| Crystal | Case | Functional | Remark | Result |
|---|---|---|---|---|
| a-LaAlO3 | reaction Al-O + H2 → Al-H + H-O of one molecule with one Al-O bond, at one 1.76 Å bond picked for a low transition state, with the attacked Al bonded to 4 O, and the leaving O to 1 Al and 3 La at angles of 84°, 123° and 131° to the bond, before the molecule comes | r2SCAN+rVV10 | a learned potential made the glass | q_Bader(attacked Al) 2.47 e; Bader effective charge of the departing O atom -1.55 e |
| a-Al2SiO5 | reaction Al-O + HCl → Al-Cl + H-O of one molecule with one Al-O bond, at a typical 1.75 Å Al–O bond (attacked Al with CN = 4 to O, leaving O bound to 1 Si + 2 Al, angles 116° and 150° to the bond), initial state with the molecule next to it | r2SCAN+rVV10 | a learned potential made the glass | q_Bader(attacked Al) 2.48 e; Bader effective charge of the departing O atom -1.70 e; AIM charge on the chlorine atom from the reactant molecule -0.39 e; net Bader charge on the transferring H 0.32 e |